Relaxed structures from a DFT study of these cases:
- O on C's site with added H near the interface of nitrided SiO2 on the polar faces of 4H-SiC
- O on C's site near the interface of nitrided SiO2 on the polar faces of 4H-SiC

They can include metastable forms and reference structures, such as a clean host or a free molecule. Learned potentials proposed many of the starting structures, and made any amorphous part.

A periodic cell (C82H3N13O63Si122, charge +4), relaxed in r2SCAN:
283
Lattice="11.0972 0 0 -0.4268 11.089 0 -0.4669 -0.38 26.8402" pbc="T T T"
C 7.983 0.711 0.538
C 3.263 7.262 0.642
C 0.226 7.924 0.645
C 2.021 2.064 0.711
C 6.321 6.512 0.733
C 10.123 2.946 0.788
N 5.003 1.385 0.925
C 1.207 5.049 0.859
N 8.384 8.793 0.894
N 5.403 9.583 0.867
N 2.453 10.267 0.946
N 10.544 10.977 0.903
N 7.088 3.613 0.971
N 4.184 4.28 0.976
N 9.238 5.83 1.009
Si 7.107 10.031 1.231
Si 1.574 0.344 1.339
Si 9.717 1.151 1.286
Si 6.681 1.907 1.335
Si 3.748 2.586 1.345
Si 5.032 7.886 1.271
Si 2 8.595 1.327
Si 10.048 9.311 1.283
Si 4.143 10.78 1.349
Si 0.755 3.325 1.411
Si 8.769 4.134 1.416
Si 5.83 4.77 1.427
Si 2.933 5.492 1.417
Si 8.052 7.088 1.398
Si -0.165 6.232 1.453
C 9.684 1.136 3.209
C 6.709 1.861 3.239
C 4.985 7.775 3.182
C 1.996 8.497 3.216
C 10.131 9.235 3.207
C 7.127 10.031 3.177
C 1.578 0.382 3.252
C 3.711 2.594 3.26
C 0.742 3.335 3.292
C 8.828 4.09 3.293
C 5.851 4.83 3.298
C 2.877 5.565 3.288
C -0.123 6.288 3.309
C 7.971 7.059 3.276
C 4.142 10.74 3.25
Si 8.83 10.495 3.829
Si 6.278 0.15 3.868
Si 3.29 0.878 3.871
Si 0.293 1.613 3.861
Si 8.402 2.359 3.879
Si 5.425 3.093 3.889
Si 2.45 3.831 3.901
Si 10.54 4.561 3.911
Si 7.551 5.327 3.913
Si 4.579 6.063 3.893
Si 1.587 6.783 3.894
Si 9.687 7.535 3.895
Si 6.699 8.306 3.85
Si 3.716 9.018 3.856
Si 0.721 9.746 3.852
C 8.833 10.48 5.746
C 6.272 0.141 5.779
C 3.287 0.877 5.804
C 0.299 1.61 5.79
C 8.414 2.351 5.781
C 5.431 3.094 5.786
C 2.447 3.84 5.793
C 10.548 4.57 5.798
C 7.557 5.325 5.798
C 4.579 6.066 5.786
C 1.585 6.798 5.792
C 9.688 7.54 5.788
C 6.691 8.284 5.764
C 3.711 9.006 5.767
C 0.727 9.741 5.787
Si 1.58 0.379 6.25
Si 9.677 1.107 6.378
Si 6.707 1.863 6.409
Si 3.73 2.618 6.396
Si 0.74 3.35 6.392
Si 8.832 4.087 6.401
Si 5.852 4.827 6.413
Si 2.878 5.57 6.404
Si -0.128 6.304 6.403
Si 7.976 7.048 6.409
Si 4.997 7.78 6.41
Si 2.018 8.508 6.409
Si 10.103 9.257 6.395
Si 7.122 9.997 6.396
Si 4.147 10.722 6.399
O 1.579 0.382 8.282
C 9.71 1.106 8.266
C 6.71 1.865 8.303
C 3.726 2.591 8.281
C 0.736 3.316 8.279
C 8.829 4.09 8.276
C 5.846 4.821 8.306
C 2.874 5.57 8.289
C -0.132 6.309 8.283
C 7.985 7.05 8.306
C 4.991 7.781 8.306
C 1.993 8.534 8.314
C 10.138 9.273 8.297
C 7.123 10.001 8.296
C 4.12 10.742 8.304
Si 7.977 0.628 8.944
Si 2.056 2.172 8.919
Si 10.086 2.847 8.877
Si 7.133 3.598 8.942
Si 1.168 5.105 8.899
Si 9.268 5.805 8.939
Si 6.274 6.547 8.949
Si 8.4 8.771 8.948
Si 5.008 1.373 8.951
Si 4.147 4.343 8.956
Si 3.298 7.277 8.966
Si 0.289 8.013 8.966
Si 5.426 9.487 8.956
Si 2.512 10.162 9.005
Si 10.453 10.958 8.977
C 2.037 2.054 10.736
C 10.081 2.841 10.719
C -0.099 -0.092 10.83
C 7.99 0.636 10.834
C 4.994 1.37 10.836
C 7.138 3.602 10.832
C 1.163 5.108 10.754
C 9.271 5.805 10.837
C 6.273 6.549 10.841
C 8.415 8.785 10.834
C 5.413 9.488 10.849
C 4.144 4.33 10.857
C 3.279 7.273 10.866
C 0.278 8.017 10.862
C 2.417 10.238 10.859
Si 0.716 3.346 11.168
Si 1.587 0.397 11.53
Si 9.7 1.158 11.459
Si 6.702 1.883 11.461
Si 3.713 2.606 11.481
Si 8.858 4.074 11.459
Si 5.863 4.828 11.497
Si 2.841 5.542 11.51
Si -0.126 6.275 11.511
Si 7.986 7.051 11.454
Si 4.986 7.753 11.514
Si 1.978 8.485 11.507
Si 10.115 9.272 11.497
Si 7.118 10.004 11.476
Si 4.152 10.737 11.483
C 0.746 3.32 12.887
C 9.731 1.17 13.343
C 6.688 1.887 13.319
C 8.001 7.062 13.309
C 3.692 2.613 13.374
C 8.908 4.048 13.367
C 5.91 4.833 13.4
C 2.829 5.502 13.437
C 4.972 7.723 13.424
C 1.972 8.486 13.374
C 10.116 9.317 13.389
C 7.111 10.01 13.352
C 4.139 10.715 13.358
C 1.596 0.415 13.49
C -0.123 6.249 13.451
Si 0.355 1.841 13.925
Si 2.211 3.74 13.92
Si -0.372 4.385 13.934
Si 6.255 0.167 13.981
Si 3.335 0.893 14.033
Si 8.403 2.363 13.957
Si 5.423 3.136 14.026
Si 7.664 5.338 13.952
Si 9.673 7.59 13.987
Si 6.699 8.267 14.002
Si 3.683 8.988 13.953
Si 8.799 10.557 13.974
Si 4.55 5.967 14.089
Si 1.565 6.741 14.116
Si 0.716 9.742 14.1
C 0.737 3.296 15.215
H 6.706 8.262 15.48
O 3.639 0.975 15.643
O 8.396 2.19 15.583
O 7.96 5.459 15.551
O 3.485 8.957 15.564
O 8.552 10.744 15.595
N 6.301 0.42 15.707
O 4.549 5.679 15.711
N 9.498 7.79 15.682
N 5.375 3.111 15.768
N 0.739 9.429 15.827
N 1.645 6.808 15.872
Si 7.925 0.757 16.237
Si 5.055 1.472 16.332
H 0.72 3.269 16.303
Si 2.143 8.45 16.335
Si 8.993 6.326 16.46
O 10.376 5.453 16.674
Si -0.628 8.788 16.729
Si 5.018 4.506 16.775
Si 0.619 6.256 17.201
O 6.141 5.188 17.722
O 0.039 7.689 17.725
O 7.91 0.873 17.804
O 3.915 3.936 17.847
O 8.239 6.775 17.777
O 2.607 8.426 17.847
O 9.758 9.707 17.838
O 4.905 1.528 17.936
O 1.17 5.652 18.61
Si 6.885 6.36 18.559
O 5.969 7.686 18.703
O 0.291 0.652 18.844
Si 3.995 2.602 18.791
O 2.519 1.997 18.996
Si 10.016 10.478 19.243
Si 7.623 0.388 19.32
Si 2.481 8.859 19.394
O 6.028 10.348 19.352
O 2.084 10.424 19.386
Si 1.729 0.741 19.596
O 9.008 -0.243 19.815
Si 5.544 8.84 19.766
O 7.448 5.818 19.961
Si 0.697 6.37 20.037
O 3.956 8.771 20.025
O 10.159 6.216 20.126
O 1.44 7.829 20.104
O 7.421 1.743 20.17
O 4.644 2.836 20.238
O -0.37 9.794 20.567
Si 8.822 5.527 20.77
O 8.943 3.904 20.895
O 1.423 0.85 21.198
O 6.243 8.441 21.163
Si 7.938 2.718 21.37
O 1.22 5.628 21.387
Si 5.146 2.623 21.756
Si 0.213 10.654 21.838
O 6.566 3.381 21.947
O 5.422 1.07 22.155
O 8.602 6.161 22.238
O 7.573 10.45 22.179
O 8.682 1.846 22.524
Si 6.6 9.216 22.515
O 10.531 0.012 22.793
O 4.005 3.13 22.775
O 1.264 9.881 22.811
Si 8.983 0.329 23.003
Si 1.326 5.771 22.98
O 5.292 9.8 23.265
O 2.388 6.913 23.428
Si 5.266 0.233 23.527
Si 7.746 6.643 23.493
O 7.338 8.189 23.485
O 1.844 4.378 23.584
O 6.419 5.725 23.68
O -0.057 6.148 23.731
O 3.712 0.219 23.899
Si 3.203 3.662 24.049
Si 2.026 10.353 24.159
O 8.639 0.027 24.585
O 6.127 0.87 24.778
O 4.209 4.687 24.816
Si 5.31 5.86 24.822
O 8.658 6.567 24.824
O 4.594 7.32 24.774
Si 3.001 7.541 24.76
O 2.545 9.051 24.966
O 1.498 0.123 25.144
O 2.663 2.539 25.094
Si 10.14 6.049 25.052
O -0.053 2.17 25.205
O 8.252 2.393 25.355
Si 7.593 0.882 25.478
O 9.993 4.487 25.473
Si 1.425 1.655 25.655
Si 9.729 2.919 25.793
O 2.515 6.692 26.121
O -0.256 7.174 26.111
O 6.148 5.867 26.221
H 0.785 4.663 26.608

A periodic cell (C82H3N13O63Si122, charge +1, net moment 1 μB), relaxed in r2SCAN:
283
Lattice="11.0972 0 0 -0.4268 11.089 0 -0.4669 -0.38 26.8402" pbc="T T T"
C 7.982 0.703 0.534
C 2.027 2.063 0.698
C 3.289 7.29 0.683
C 0.209 7.95 0.676
C 10.129 2.942 0.785
C 6.344 6.515 0.751
N 5.007 1.38 0.915
C 1.218 5.065 0.853
N 8.373 8.786 0.88
N 5.409 9.565 0.855
N 2.452 10.251 0.927
N 10.542 10.972 0.881
N 7.096 3.609 0.971
N 4.196 4.29 0.964
N 9.252 5.825 1.008
Si 7.104 10.009 1.24
Si 1.577 0.326 1.328
Si 9.724 1.136 1.285
Si 6.682 1.903 1.341
Si 3.758 2.594 1.339
Si 5.03 7.853 1.267
Si 1.997 8.552 1.313
Si 10.044 9.29 1.276
Si 4.143 10.757 1.338
Si 0.766 3.338 1.402
Si 8.779 4.136 1.423
Si 5.844 4.779 1.428
Si 2.947 5.519 1.415
Si 8.05 7.077 1.397
Si -0.156 6.253 1.457
C 1.578 0.381 3.227
C 9.676 1.132 3.193
C 6.709 1.857 3.24
C 3.715 2.6 3.24
C 4.996 7.774 3.193
C 1.998 8.497 3.216
C 10.122 9.24 3.196
C 7.129 10.028 3.181
C 4.147 10.729 3.23
C 0.749 3.344 3.273
C 8.834 4.088 3.297
C 5.858 4.829 3.3
C 2.884 5.567 3.29
C -0.117 6.291 3.315
C 7.982 7.058 3.278
Si 3.303 0.876 3.841
Si 0.287 1.618 3.832
Si 3.713 9.006 3.848
Si 0.72 9.731 3.833
Si 8.837 10.487 3.83
Si 6.277 0.14 3.868
Si 8.407 2.352 3.881
Si 5.428 3.091 3.89
Si 2.455 3.832 3.896
Si 10.55 4.564 3.914
Si 7.559 5.329 3.916
Si 4.586 6.064 3.897
Si 1.593 6.79 3.899
Si 9.692 7.541 3.898
Si 6.701 8.298 3.852
C 3.316 0.884 5.743
C 0.28 1.629 5.727
C 0.726 9.732 5.747
C 6.273 0.136 5.782
C 8.415 2.346 5.785
C 5.433 3.093 5.788
C 2.449 3.834 5.791
C 10.554 4.571 5.802
C 7.562 5.323 5.804
C 4.582 6.064 5.792
C 1.591 6.799 5.8
C 9.693 7.542 5.795
C 6.696 8.282 5.769
C 3.711 9.007 5.768
C 8.838 10.481 5.75
Si 1.584 0.398 6.145
Si 9.694 1.107 6.38
Si 6.707 1.857 6.411
Si 3.729 2.602 6.395
Si 0.739 3.334 6.392
Si 8.838 4.081 6.403
Si 5.855 4.824 6.416
Si 2.878 5.566 6.408
Si -0.124 6.306 6.407
Si 7.982 7.05 6.414
Si 4.996 7.784 6.411
Si 2.011 8.522 6.412
Si 10.12 9.264 6.401
Si 7.127 9.997 6.399
Si 4.137 10.728 6.399
C 9.733 1.093 8.276
C 6.715 1.856 8.308
C 3.722 2.574 8.287
C 0.744 3.295 8.286
C 8.834 4.081 8.282
C 5.847 4.814 8.311
C 2.876 5.562 8.294
C -0.127 6.299 8.29
C 7.988 7.045 8.313
C 4.99 7.779 8.31
C 1.993 8.538 8.325
C 10.144 9.272 8.31
C 7.124 9.996 8.302
C 4.103 10.737 8.314
O 1.583 0.326 8.628
Si 7.995 0.622 8.944
Si 2.051 2.119 8.942
Si 10.095 2.834 8.879
Si 7.135 3.589 8.942
Si 1.17 5.086 8.899
Si 9.27 5.799 8.94
Si 6.273 6.545 8.949
Si 8.41 8.772 8.949
Si 5.007 1.363 8.952
Si 4.142 4.325 8.955
Si 3.291 7.28 8.964
Si 0.293 8.009 8.967
Si 5.414 9.492 8.954
Si 2.471 10.185 9.04
Si 10.503 10.955 9.013
C 10.089 2.83 10.728
C 7.994 0.631 10.84
C 4.995 1.362 10.846
C 2.047 2.063 10.774
C 7.141 3.594 10.837
C 1.166 5.098 10.76
C 9.273 5.797 10.842
C 6.275 6.542 10.845
C 8.418 8.776 10.842
C -0.111 -0.104 10.877
C 4.148 4.322 10.862
C 3.279 7.266 10.871
C 0.282 8.013 10.874
C 5.415 9.483 10.855
C 2.43 10.22 10.906
Si 0.728 3.335 11.181
Si 9.704 1.146 11.47
Si 6.705 1.872 11.459
Si 3.714 2.599 11.49
Si 8.866 4.062 11.455
Si 5.868 4.819 11.491
Si 2.846 5.534 11.506
Si -0.121 6.269 11.508
Si 7.99 7.042 11.451
Si 4.988 7.748 11.508
Si 1.985 8.479 11.521
Si 10.116 9.266 11.509
Si 7.123 9.996 11.472
Si 4.154 10.724 11.497
Si 1.592 0.39 11.551
C 0.736 3.322 12.901
C 6.688 1.881 13.325
C 8 7.055 13.313
C 9.728 1.169 13.359
C 3.692 2.607 13.391
C 8.903 4.047 13.373
C 5.906 4.828 13.403
C 2.827 5.499 13.441
C 4.97 7.72 13.427
C 1.97 8.479 13.395
C 10.115 9.307 13.409
C 7.113 10.006 13.357
C 4.143 10.709 13.377
C 1.595 0.412 13.522
C -0.125 6.248 13.459
Si 0.359 1.837 13.931
Si 2.216 3.733 13.915
Si -0.373 4.38 13.928
Si 7.663 5.328 13.943
Si 6.262 0.158 13.973
Si 3.341 0.885 14.037
Si 8.407 2.358 13.951
Si 5.428 3.126 14.012
Si 9.677 7.577 13.982
Si 6.701 8.259 13.99
Si 3.688 8.978 13.954
Si 8.805 10.549 13.971
Si 4.555 5.959 14.072
Si 1.569 6.726 14.108
Si 0.72 9.735 14.102
C 0.739 3.298 15.222
H 6.71 8.251 15.47
O 8.393 2.191 15.587
O 7.953 5.451 15.554
O 3.489 8.939 15.574
O 8.556 10.738 15.602
N 6.307 0.41 15.712
O 3.644 0.969 15.657
O 4.554 5.679 15.708
N 9.504 7.774 15.688
N 5.383 3.104 15.768
N 0.739 9.423 15.842
N 1.638 6.791 15.88
Si 7.928 0.754 16.223
Si 5.065 1.467 16.321
H 0.726 3.273 16.31
Si 2.138 8.432 16.323
Si 8.988 6.316 16.454
O 10.363 5.441 16.707
Si -0.624 8.773 16.724
Si 5.014 4.498 16.753
Si 0.615 6.25 17.199
O 6.128 5.173 17.726
O 0.032 7.679 17.741
O 7.92 0.87 17.798
O 3.911 3.931 17.838
O 8.229 6.769 17.773
O 2.6 8.415 17.845
O 9.752 9.688 17.843
O 4.915 1.524 17.934
Si 6.877 6.348 18.545
O 1.165 5.649 18.619
O 5.96 7.676 18.7
O 0.291 0.643 18.83
Si 3.998 2.596 18.773
O 2.521 1.987 18.985
Si 10.014 10.47 19.233
Si 7.625 0.386 19.305
O 6.034 10.339 19.344
Si 2.476 8.85 19.384
O 2.084 10.418 19.388
Si 1.727 0.735 19.584
O 9.011 -0.235 19.812
Si 5.542 8.834 19.758
O 7.437 5.805 19.951
Si 0.687 6.369 20.038
O 3.954 8.771 20.017
O 10.146 6.214 20.122
O 1.436 7.829 20.108
O 7.412 1.739 20.157
O 4.636 2.831 20.227
O -0.373 9.797 20.563
Si 8.81 5.523 20.765
O 8.933 3.896 20.885
O 1.413 0.856 21.183
O 6.239 8.435 21.154
Si 7.925 2.712 21.36
O 1.199 5.637 21.394
Si 5.133 2.623 21.748
Si 0.209 10.659 21.834
O 6.555 3.383 21.929
O 5.428 1.073 22.146
O 8.579 6.156 22.224
O 7.582 10.431 22.166
O 8.665 1.834 22.509
Si 6.601 9.204 22.512
O 10.524 0.021 22.781
O 3.985 3.125 22.754
O 1.265 9.889 22.796
Si 8.972 0.321 23.003
Si 1.299 5.78 22.996
O 5.296 9.805 23.246
O 2.357 6.92 23.436
Si 5.271 0.236 23.522
Si 7.73 6.619 23.496
O 7.333 8.172 23.473
O 1.831 4.375 23.564
O 6.4 5.709 23.663
O -0.094 6.134 23.726
O 3.711 0.226 23.867
Si 3.188 3.664 24.039
Si 2.035 10.351 24.152
O 8.623 0.009 24.574
O 4.595 7.319 24.707
O 6.133 0.868 24.766
O 4.205 4.679 24.786
Si 5.301 5.861 24.826
O 8.636 6.537 24.814
Si 2.997 7.523 24.782
O 2.574 9.056 24.934
O 1.5 0.126 25.119
O 2.654 2.531 25.066
Si 10.127 6.053 25.083
O -0.058 2.158 25.194
O 8.261 2.371 25.342
Si 7.593 0.868 25.496
O 9.983 4.471 25.455
Si 1.421 1.652 25.659
Si 9.73 2.913 25.802
O 2.525 6.697 26.111
O -0.283 7.144 26.112
O 6.141 5.856 26.206
H 0.796 4.702 26.603

A periodic cell (C82H3N13O63Si122, charge +2), relaxed in HSE06:
283
Lattice="11.0972 0 0 -0.4268 11.089 0 -0.4669 -0.38 26.8402" pbc="T T T"
C 7.99 0.702 0.56
C 2.031 2.062 0.731
C 3.286 7.292 0.7
C 0.202 7.945 0.689
C 10.13 2.94 0.818
C 6.339 6.516 0.759
C 1.215 5.059 0.887
N 8.374 8.789 0.915
N 5.405 9.57 0.896
N 10.546 10.971 0.927
N 5.007 1.378 0.953
N 7.096 3.608 0.999
N 4.194 4.283 1.003
N 9.247 5.823 1.037
N 2.45 10.251 0.972
Si 9.728 1.137 1.313
Si 5.027 7.854 1.286
Si 1.99 8.549 1.337
Si 10.046 9.287 1.302
Si 7.104 10.013 1.263
Si 1.578 0.327 1.36
Si 6.686 1.902 1.359
Si 3.76 2.589 1.371
Si 0.765 3.331 1.432
Si 8.776 4.135 1.442
Si 5.844 4.779 1.447
Si 2.947 5.518 1.434
Si 8.046 7.077 1.412
Si 4.141 10.76 1.373
Si -0.162 6.249 1.474
C 9.683 1.134 3.231
C 4.992 7.774 3.209
C 1.99 8.498 3.246
C 10.125 9.239 3.228
C 7.128 10.03 3.2
C 1.578 0.38 3.271
C 6.711 1.857 3.259
C 3.714 2.592 3.279
C 0.746 3.334 3.311
C 8.831 4.088 3.316
C 5.856 4.83 3.318
C 2.882 5.567 3.309
C -0.12 6.288 3.333
C 7.977 7.058 3.293
C 4.141 10.734 3.271
Si 8.834 10.486 3.845
Si 6.279 0.142 3.882
Si 3.292 0.873 3.881
Si 0.295 1.609 3.872
Si 8.406 2.355 3.893
Si 5.431 3.092 3.901
Si 2.455 3.834 3.912
Si 10.545 4.563 3.924
Si 7.557 5.33 3.926
Si 4.585 6.065 3.908
Si 1.589 6.786 3.91
Si 9.687 7.536 3.907
Si 6.697 8.299 3.862
Si 3.712 9.003 3.863
Si 0.72 9.735 3.862
C 6.272 0.139 5.791
C 3.289 0.876 5.814
C 0.299 1.609 5.8
C 8.414 2.35 5.793
C 5.434 3.093 5.796
C 2.448 3.839 5.803
C 10.549 4.569 5.81
C 7.559 5.325 5.811
C 4.581 6.065 5.8
C 1.586 6.796 5.807
C 9.689 7.539 5.801
C 6.694 8.283 5.777
C 3.711 9.003 5.779
C 0.726 9.74 5.8
C 8.832 10.479 5.76
Si 1.58 0.376 6.245
Si 9.677 1.104 6.384
Si 6.707 1.86 6.415
Si 3.732 2.617 6.4
Si 0.741 3.35 6.397
Si 8.832 4.086 6.405
Si 5.854 4.827 6.419
Si 2.879 5.571 6.41
Si -0.129 6.305 6.408
Si 7.977 7.05 6.416
Si 4.998 7.781 6.415
Si 2.018 8.508 6.413
Si 10.103 9.256 6.402
Si 7.122 9.996 6.402
Si 4.147 10.719 6.403
O 1.581 0.379 8.293
C 9.712 1.103 8.269
C 6.711 1.863 8.307
C 3.727 2.589 8.282
C 0.737 3.312 8.282
C 8.829 4.088 8.279
C 5.847 4.819 8.31
C 2.875 5.568 8.292
C -0.132 6.305 8.287
C 7.985 7.048 8.311
C 4.99 7.78 8.31
C 1.992 8.534 8.317
C 10.137 9.271 8.301
C 7.122 9.999 8.3
C 4.118 10.741 8.306
Si 7.978 0.626 8.944
Si 2.057 2.163 8.914
Si 10.085 2.844 8.874
Si 7.132 3.596 8.942
Si 1.168 5.104 8.896
Si 9.267 5.804 8.939
Si 6.273 6.547 8.95
Si 8.399 8.77 8.948
Si 5.009 1.371 8.95
Si 4.147 4.341 8.957
Si 3.297 7.277 8.966
Si 0.288 8.01 8.965
Si 5.423 9.486 8.956
Si 2.506 10.164 9.003
Si 10.458 10.956 8.976
C 2.039 2.049 10.729
C 10.081 2.836 10.712
C 1.165 5.106 10.748
C -0.098 -0.095 10.826
C 7.99 0.633 10.83
C 4.994 1.367 10.831
C 7.137 3.599 10.829
C 9.271 5.801 10.833
C 6.272 6.545 10.838
C 8.414 8.781 10.831
C 5.411 9.485 10.845
C 4.144 4.327 10.854
C 3.277 7.27 10.861
C 0.277 8.014 10.859
C 2.416 10.235 10.855
Si 0.72 3.34 11.147
Si 9.702 1.154 11.447
Si 6.704 1.878 11.449
Si 8.861 4.068 11.447
Si 7.988 7.045 11.442
Si 1.588 0.394 11.524
Si 3.714 2.601 11.47
Si 5.866 4.823 11.488
Si 2.843 5.538 11.502
Si -0.125 6.27 11.501
Si 4.986 7.748 11.505
Si 1.978 8.48 11.498
Si 10.115 9.267 11.487
Si 7.119 9.999 11.464
Si 4.153 10.732 11.473
C 0.741 3.321 12.864
C 9.73 1.167 13.329
C 6.684 1.885 13.306
C 7.998 7.06 13.296
C 7.106 10.009 13.338
C 4.134 10.711 13.346
C 3.686 2.61 13.363
C 8.906 4.047 13.353
C 5.906 4.831 13.391
C 2.824 5.5 13.425
C -0.127 6.249 13.439
C 4.967 7.72 13.414
C 1.966 8.485 13.364
C 10.111 9.315 13.378
C 1.592 0.414 13.479
Si 0.359 1.839 13.894
Si 8.406 2.357 13.929
Si 2.213 3.734 13.886
Si -0.371 4.38 13.899
Si 7.667 5.332 13.928
Si 3.682 8.98 13.931
Si 8.798 10.552 13.949
Si 6.255 0.164 13.952
Si 3.338 0.889 14.007
Si 5.424 3.129 13.998
Si 9.676 7.582 13.963
Si 6.699 8.262 13.974
Si 4.552 5.958 14.064
Si 1.566 6.731 14.093
Si 0.717 9.737 14.073
C 0.737 3.293 15.177
O 7.969 5.458 15.529
H 6.71 8.261 15.452
O 3.477 8.946 15.544
O 3.64 0.972 15.619
O 8.392 2.186 15.558
O 8.544 10.742 15.572
N 6.297 0.418 15.682
N 5.37 3.107 15.747
O 4.546 5.669 15.691
N 9.502 7.787 15.663
N 0.734 9.427 15.802
N 1.636 6.8 15.857
Si 7.918 0.756 16.2
Si 5.053 1.471 16.298
H 0.72 3.265 16.264
Si 2.129 8.442 16.297
Si 8.996 6.326 16.434
Si 5.016 4.498 16.746
O 10.372 5.451 16.671
Si -0.621 8.784 16.699
Si 0.615 6.259 17.182
O 6.135 5.185 17.698
O 8.23 6.773 17.747
O 0.032 7.688 17.707
O 7.905 0.871 17.771
O 3.929 3.93 17.84
O 2.584 8.439 17.815
O 9.787 9.709 17.821
O 4.899 1.521 17.904
Si 6.885 6.351 18.53
O 1.157 5.659 18.602
O 5.97 7.674 18.697
O 0.281 0.664 18.833
Si 3.995 2.587 18.765
O 2.514 1.988 18.958
Si 10.018 10.481 19.223
Si 7.619 0.376 19.278
O 6.025 10.337 19.311
Si 2.466 8.86 19.36
O 2.069 10.424 19.374
Si 1.722 0.745 19.574
Si 5.535 8.838 19.741
O 8.998 -0.263 19.771
O 7.452 5.803 19.927
Si 0.686 6.374 20.03
O 3.946 8.771 19.978
O 7.417 1.719 20.141
O 10.15 6.202 20.12
O 1.426 7.837 20.076
O 4.621 2.789 20.227
O -0.374 9.828 20.565
Si 8.814 5.504 20.752
O 8.93 3.878 20.855
O 6.216 8.463 21.147
O 1.425 0.873 21.173
Si 7.92 2.701 21.338
O 1.201 5.666 21.396
Si 5.131 2.611 21.747
Si 0.213 10.69 21.833
O 6.549 3.379 21.893
O 5.438 1.074 22.176
O 8.574 6.11 22.221
O 7.615 10.418 22.165
O 8.643 1.836 22.505
Si 6.617 9.207 22.504
O 10.533 0.064 22.779
O 3.998 3.123 22.763
O 1.262 9.925 22.807
Si 8.977 0.331 23
Si 1.304 5.777 22.998
O 5.336 9.814 23.272
O 7.349 8.152 23.438
Si 5.288 0.234 23.547
O 1.841 4.367 23.54
Si 7.735 6.602 23.486
O 2.356 6.911 23.462
O 6.399 5.709 23.686
O -0.08 6.118 23.754
O 3.732 0.21 23.898
Si 3.193 3.666 24.037
Si 2.036 10.358 24.165
O 8.629 0.022 24.573
O 4.586 7.32 24.732
O 6.141 0.867 24.799
O 4.197 4.687 24.793
Si 5.295 5.865 24.838
O 8.643 6.532 24.806
Si 2.989 7.524 24.8
O 2.548 9.052 24.944
O 1.518 0.137 25.147
O 2.654 2.549 25.084
Si 10.128 6.052 25.096
O -0.046 2.17 25.235
O 8.274 2.371 25.376
Si 7.606 0.869 25.506
O 9.985 4.478 25.501
Si 1.434 1.661 25.679
Si 9.738 2.918 25.83
O 2.525 6.716 26.146
O -0.301 7.14 26.145
O 6.117 5.858 26.229
H 0.784 4.684 26.637
